| formula | symmetry | system | method | remark | result |
|---|---|---|---|---|---|
| hafnium zirconium nitride HfZr₃N₄ | P3̄m1 | - | r2SCAN meta-GGA | - | shear modulus of elasticity 182 GPa; tensile modulus 442 GPa |
| zirconium tungsten germanide Zr₄WGe₃ | P3̄1m | spin-orbit: if heavy | Ziman's formula (on r²SCAN's electron-phonon coupling, with PBEsol's spin-orbit correction) | - | (1/ρ)(dρ/dT) of the phonon-limited resistivity at room temperature in r2SCAN with any SOC correction 0.360 % per K |
| Be₁₈CuBSe₂₀ | P2 | - | HSE06 hybrid DFT | - | cell volume per atom 17 Å^3/atom |
| Sn₅SbAs₄ | R3̄m | - | r2SCAN meta-GGA | - | shear modulus of elasticity 35 GPa; tensile modulus 90 GPa |
| lutetium niobium oxide LuNbO₃ | Ima2 | - | an independent-particle absorption spectrum (r²SCAN, shifted to HSE06's gap) | - | theoretical energy of the absorption threshold above the fundamental gap 0.04 eV; optical birefringence at 589 nm 1.157; index of refraction at 589 nm 2.91 |
| LiPt₂Be₂ intermetallic | I4/mmm | - | r2SCAN meta-GGA | - | cell volume per atom 14 Å^3/atom |
| MgZn3Si4P8 | P-4 | carriers: holes, per-atom: 0.1 | r2SCAN meta-GGA | - | r2SCAN Tc for p-type doping of 0.1 holes per atom 9.9 K; Tc (anisotropic, r2SCAN, 0.1 holes/atom) 10.9 K; r2SCAN electron-phonon coupling constant λ at a doping of 0.1 holes per atom 0.77; logarithmic average frequency of the Eliashberg function α²F(ω) from r2SCAN with 0.1 doped holes per atom 21.3 meV |
| tin ruthenium sulfide Sn₃RuS₄ | P6₃mc | - | r2SCAN meta-GGA | - | E_f -0.5 eV atom⁻¹ |
| iron cobalt boride FeCoB₂ | Pmc2₁ | - | r2SCAN meta-GGA | the magnetic order is undecided | magnetic moment 0.0 μB/atom |
| TlBaMg3V3O12 | C2/c | - | r2SCAN meta-GGA | - | shear modulus of elasticity 48 GPa; tensile modulus 124 GPa |
| sodium lutetium iron hydride NaLuFeH₆ | F4̄3m | temperature: 300, mass of: Na, mass: 6.9 | Boltzmann equation in PET-MAD, on a structure that the potential relaxed and DFT didn't, with Na's mass set to 6.9 | - | κC/(κP + κC) at room temperature (MLIP-based phonon BTE, mass substitution on one element) 1.00 %; 4ph share of the total scattering rate of heat-carrying phonons at room temperature (phonon BTE with an ML potential, mass substitution on one element) 6.0 %; mean free path Λ50 at which the normalized cumulative κ_lat reaches 0.5 (BTE with an ML potential, one element's mass modified, T = 300 K) 104.2 nm; a-axis lattice thermal conductivity at room temperature (BTE, machine-learned potential, atomic mass of one element modified) 14.16 W m-1 K-1; κL along b at room temperature (BTE, MLIP, one element's mass modified) 14.16 W m-1 K-1; MLIP-based κph parallel to c at room temperature from the Peierls–Boltzmann equation, with one element assigned a different atomic mass 14.16 W m-1 K-1 |
| iron cobalt phosphide FeCoP₂ | P2₁/m | - | r2SCAN meta-GGA | - | magnetic moment 0.0 μB/atom |
| NaScTi7O16 | Pmm2 | (011) surface | r2SCAN meta-GGA | may be polar | γ_surf 0.5 J m-2 |
| MgSb₂Te₄ | R3̄m | temperature: 300, bands: hse06, carriers: electrons, doping: 19 | perturbation theory (r²SCAN) | - | electronic dielectric constant supplied to AMSET 17.3 |
| molybdenum cobalt phosphide MoCoP | Pnma | start: r²SCAN | G0W0@r²SCAN | - | G0W0 quasiparticle lifetime of electrons 2 eV above the Fermi level 4.4 fs; G0W0 electron inelastic mean free path at 2 eV 1.2 nm; τh at 2 eV (G₀W₀) 4.6 fs; inelastic mean free path (IMFP) of 2 eV holes from G₀W₀ 0.6 nm; G0W0 electron inelastic mean free path at 5 eV 0.8 nm |
| DyMg2Rh3 | I4/mmm | - | phonons alone in r²SCAN, at 300 K | - | electron mean free path λ at room temperature (r2SCAN) 15.7 nm |
| Re3TcRu2B9 | P3m1 | - | Meep, on r²SCAN | - | wire-grid polarizer extinction ratio at 248 nm 40.5 dB; wire-grid polarizer transmittance at 248 nm 40 % |
| K3Na4Mn12Ga4As12Te4 | P-3m1 | - | r2SCAN meta-GGA | - | magnetic moment 0.0 μB/atom |
| LiVS2 | P63/mmc | - | r2SCAN meta-GGA | - | D_calc 3.35 g/cm3; energy above the convex hull of competing phases 59 meV per atom; cohesive energy 4.35 eV atom⁻¹ |
| (110)-oriented Cd₃MgSi₄As₈ surface | P1 | - | r2SCAN meta-GGA | - | γ_surf 0.6 J m-2 |
| calcium tin sulfide CaSn₂S₄ | Cmmm | - | r²SCAN+rVV10, for the best-conducting or the mean polarisation | above a zero of ε1 at 2.17 eV that is too damped to count | ħω_p of the lowest plasmon (most conductive polarisation or polarisation average) 16.55 eV |
| CaMg(O2)2 | P21/c | - | r²SCAN+rVV10 | - | D_calc 3.25 g/cm3; energy above the convex hull of competing phases 110 meV per atom; cohesive energy 4.58 eV atom⁻¹ |
| TaV5C3 | C2/m | - | G0W0@r²SCAN | - | G0W0 quasiparticle lifetime of electrons 2 eV above the Fermi level 3.5 fs; G0W0 electron inelastic mean free path at 2 eV 0.5 nm; G0W0 electron inelastic mean free path at 5 eV 0.2 nm; τh at 2 eV (G₀W₀) 5.4 fs; inelastic mean free path (IMFP) of 2 eV holes from G₀W₀ 0.8 nm |
| Be₄Sr₃Si₄B₄O₂₁ | P2₁ | - | HSE06 hybrid DFT | - | theoretical bandgap 7.7 eV |